Simulation summary

PdSnS4 (C2/m), neutral Sn-on-Pd antisite, 36-atom cell, from the pure elements
functional: LDA
remark: doubtful: it includes the strain energy of another functional's geometry
defect formation enthalpy ΔHf: -0.51 eV

Li1 S2 Sb1 (R-3), Zn on the Li site (ZnLi), doped with 16.7% zinc
functional: optB88-vdW
calculated widest DOS gap near the Fermi level EF: 0.902 eV
calculated E_gap (HOMO-LUMO): 0.000 eV

Au3Ag6In2 (C2/m), (100) surface, 8.7 Å film
functional: PBEsol
remark: doubtful
density of states within about 0.2 eV of the Fermi energy: 0.265 states/eV per atom

Ge8 Mo2 Ru1 Ta1 (Pm)
functional: HSE06
density of states within about 0.4 eV of the Fermi energy: 0.187 states/eV per atom

RuIrNi2Al4 (R-3m), (11-20) surface, 10.4 Å film
functional: HSE06
calculated energy gap: 0.00 eV

hexagonal Ni3Sn, Fe on the Sn site (FeSn), sublattice concentration 1/6
functional: HSE06
density of states within about 0.4 eV of the Fermi energy: 0.318 states/eV per atom
spin polarisation near the Fermi level: -18.25 %
M_tot per cell: 11.7 μ_B
maximum site-projected spin moment: 3.599 μ_B

In2 Ta1 Ti3 (P-3m1)
functional: MACE-MPA-0 (machine-learned potential)
minimum optical phonon frequency ω_min at the Γ point (imaginary modes negative): 74.96 cm⁻¹

Mo2 Ta1 W2(10-11) surface (R-3m), thickness t = 11.2 Å
functional: r²SCAN+SOC
vacuum work function: 3.78 eV

Np3Se4 (I-43d)
functional: AM05
density of states within about 0.4 eV of the Fermi energy: 2.646 states/eV per atom
spin polarisation near the Fermi level: 93.60 %
maximum site-projected spin moment: 4.058 μ_B

ordered Sr0.25Ca0.75Ag (Pmm2), neutral Sr-on-Ca antisite (SrCa) (site 3 of 3), 32-atom supercell, elemental reference states
functional: PET-OMAD-S (machine-learned potential)
defect formation enthalpy ΔHf: 0.11 eV

F3 Se1 Sr3 (R-3)
functional: DD-RSH-CAM
calculated widest DOS gap near the Fermi level EF: 2.495 eV
calculated E_gap (HOMO-LUMO): 1.989 eV

Au1 Ca1 In1 Mg1(110) surface (C2/m), thickness t = 4.1 Å
functional: r²SCAN
avg. NN distance rNN: 2.737 Å
film thickness measured between the outermost atomic centers: 2.921 Å
separation of the closest pair of atoms: 2.620 Å

B4 W1 Y1(010) surface (Pbam), thickness t = 17.4 Å
functional: r²SCAN
vacuum work function: 4.32 eV

4Hb-TaSe2 (P63/mmc), Sn on the Se site (SnSe) (site 2 of 2), sublattice concentration 1/24
functional: r²SCAN+D3(BJ)
lattice parameter a: 3.446 Å
c-axis length: 25.27 Å
avg. dopant–NN distance (3 neighbors): 3.041 Å
relative change in mean atomic volume: -0.982 %

SiC2N4 (Pn-3m), Pt substituting for Si, 1 in 8
functional: vdW-DF2
M_tot per cell: 4 μ_B
maximum site-projected spin moment: 1.670 μ_B

rock-salt ScN (Fm-3m), Mo substituting for Sc, 1 in 16
functional: PBEsol+DMFT
largest lasting magnetic moment of any d shell in the paramagnetic regime: 1.254 μ_B
instantaneous d-shell moment (maximum over sites): 2.028 μ_B

Cu1 In1 Pt2(100) surface (I4/mmm), thickness t = 4.0 Å
functional: r²SCAN
remark: doubtful
density of states within about 0.2 eV of the Fermi energy: 0.447 states/eV per atom

Al2 Ga1 Ni4 Y1 (R-3m)
functional: PBEsol
elastic constant C33: 159.1 GPa
elastic constant C44: 60.82 GPa
Poisson's ratio (Hill): 0.300
longitudinal acoustic velocity (polycrystalline average): 5.601 km/s
S-wave velocity of the polycrystalline material: 2.996 km/s
θD from elastic constants: 412.3 K

Ba1 Ca2 O1 Sb2 Sr1(100) surface (I4mm), thickness t = 7.2 Å
functional: r²SCAN
vacuum work function: 3.17 eV

Al2NP (Cm)
functional: TASK
remark: doubtful
hole effective mass mh* harmonically averaged over directions: 0.466 m_e

Cs1 H2 N1, (110) surface slab, thickness: approx. 10 Å, indexing: ordered cell, substitution: Li for outermost H
functional: HSE06
electron affinity (EA): 1.06 eV

Ir3 Ru1 (I4/mmm), Co on the Ir site (CoIr) (site 2 of 2), sublattice concentration 1/24
functional: PBEsol
remark: doubtful
energy of substitution: 0.29 eV

ordered Zr0.5Ti1.5Ge (Fmm2)
functional: PBEsol
remark: doubtful: it relaxed to a cell whose proportions differ from the given one's by over 8%
density of states within about 0.4 eV of the Fermi energy: 0.929 states/eV per atom

In3Ga3S8 (Imm2), neutral S vacancy (site 2 of 4), 28-atom cell, from the pure elements
functional: r²SCAN
defect formation enthalpy ΔHf: 1.47 eV